DFT results

| Formula | Space group | Theory | Heat of formation [eV atom⁻¹] |
|---|---|---|---|
| RbK2InI4 | P2/m | r²SCAN+rVV10 | -1.38 |